formula & space group & case & method & remark & result \\
\hline
HfO$_{2}$ & #29 & Y-for-Hf substitution paired with a Si-for-Hf substitution, charge 0, spin 1/2, about C1 symmetry, nucleus: Si with 4 O at 1.67 to 1.71 Å, part of the defect, 2.77 Å from the atom with the most spin & PBEsol on HSE06 geometries & a lower, rearranged state exists; the electron may be partly the host's own & ∫(ρ↑ − ρ↓) dV over the atom's Voronoi cell -0.001 electrons \\
a-SiO$_{2}$ terminated by OH at an areal density of 4.1 nm⁻² & - & band of the symmetric Si-O stretch of OH bonded to Si (one mode per cell) at the reacting site before the step O-H* + (O)2Hf(C5H5)(NMe2)* → (O)3Hf(C5H5)* + HNMe2 (earlier: HfCp(NMe2)3 binds at O-H and loses NMe2 as HNMe2, then the grafted group loses NMe2 as HNMe2 to another O-H), 1.5 nm² surface cell & r²SCAN+rVV10 & one small patch, and a learned potential made the glass & mean length of the bonds involved in the stretch 1.628 Å; Cartesian force constant of the bonded pair projected onto the bond axis 25.9 eV/Å²; contribution of the assigned motion to the band 67 % \\